Q: What does r2SCAN + defect scattering theory give for a Pd-on-Si substitution (PdSi) in orthorhombic titanium silicide (TiSi2) (Fddd, no. 70) (lattice parameters ordered a < b < c) (remark: not checked against measurements)?
A: The Δρ_0,avg/c in the dilute limit is 31.2 μΩ cm per at.%, the a-axis residual resistivity per atomic percent in the dilute limit is 28.2 μΩ cm per at.%, the Δρ_0,b/c in the dilute limit is 30.2 μΩ cm per at.% and the out-of-plane (c-axis) residual resistivity per at.%, dilute limit is 35.2 μΩ cm per at.%.

Q: What does GGA-PBEsol give for cubic Al (Fm-3m, no. 225) (at a constant hydrostatic tensile stress of 2 GPa)?
A: The a is 4.050 Å.
When Al (fcc, Fm-3m) at ambient pressure is measured, a = 4.05 Å (298 K, X-ray diffraction).

Q: What does transition-state theory on rev-vdW-DF2//r2SCAN+rVV10 (no better than guessing on published processes) give for the initial uptake of bis(ethylcyclopentadienyl)ruthenium after the inhibitor trimethoxy(propyl)silane (100 Pa; a full layer wherever it stays) on amorphous WO3 with 4.1 OH per nm² (a model of tungsten's native oxide) versus methylated amorphous SiO2 (a model of SiOCH), with 2.8 Si-CH3 and 1.4 OH per nm² (precursor at 10 Pa) (remark: this method missed its lab check on sticking probabilities; first steps on ideal surfaces, not a film's selectivity; one patch of a glass that a learned potential made; the limits are for a further step that takes 1 s or no time; the slab may have a lower form; this approach missed its lab check on selectivity; uptake on SiOCH may be too high; uptake on oxidised W is rough)?
A: The lower-bound estimate of the decadic logarithm of the uptake-rate ratio of oxidised W to SiOCH at 150 °C is -17.2 and the upper limit of the common logarithm of the ratio of the uptake rate on oxidized tungsten to that on SiOCH at 150 °C is -14.2.

Q: What does ωB97M-V//ωB97X-D3(BJ) give for ion-pair production in the gas phase (e + TeCl(SH) → TeCl⁺ + SH⁻ + e) (remark: not checked against measurements)?
A: The 0 K thermochemical threshold energy is 8.81 eV.